Simulation summary

tetragonal Sc2V2GeSi (P4mm), Sb at the Ge position, 1 in every 4 substituted by PBEsol+DMFT -> largest screened d-shell local moment in the paramagnetic phase 0.299 μB, largest unscreened (instantaneous) d-shell local moment 1.908 μB
monoclinic Fe3Ni7 (C2/m), (100) face, 12.4 Å thick by GGA-PBEsol -> magnetic moment 1.3 Bohr magnetons per atom
trigonal In2Al2N3P (P3m1), (11-20) face, 5.1 Å thick by HSE -> calculated direct band gap 1.765 eV
trigonal B3P2Sb (P3m1), neutral antisite B on the P sublattice (site 4 of 4), 48-atom cell, chemical potentials of the pure elements by r²SCAN (remark: doubtful) -> ΔEf 2.9 eV
Ca2Mg3Zn (P63/mmc) by MACE-MPA-0 (machine-learned potential) -> min. optical phonon freq. at Γ (imag. as negative) 66.43 cm^-1
rhombohedral KTiS2 (R3m), (11-20) face, 3.5 Å thick by TM (remark: doubtful: the cell's symmetry or starting geometry may have kept it from a lower structure) -> density of states within about 0.2 eV of the Fermi energy 1.270 states/eV per atom
cubic Rb3CrH6 (Fm-3m), (110) face, 9.3 Å thick by GGA-PBEsol -> EA 2.0 eV
monoclinic PbSn4Se5 (C2/m), (100) face, 18.3 Å thick by r²SCAN (remark: doubtful: the cells may differ in a second way, such as a distortion that only some of them made, so their differences needn't come from the stated change) -> ionization energy 4.6 eV
monoclinic In2Ga3Al3P8 (Pm) by HSE -> calculated max. energy gap near EF 2.158 eV, calculated electronic gap between occupied and empty levels 2.158 eV
Mo5RuPtAl (Pmm2), Ni substituting for Pt, 1 in 4 by r²SCAN -> lattice parameter a 4.902 Å, b lattice parameter 4.930 Å, unit-cell parameter c 4.948 Å, mean dopant–neighbour distance over the 12 closest atoms 2.723 Å, volume change per atom -1.011 %
orthorhombic ErCoSi2 (Cmcm) by rVV10+U -> magnetic moment 0.8 Bohr magnetons per atom
hexagonal Pt3In2 (P6_3/mmc), Rh at the Pt position, 1 in every 24 substituted by GGA-PBEsol -> density of states within about 0.4 eV of the Fermi energy 0.292 states/eV per atom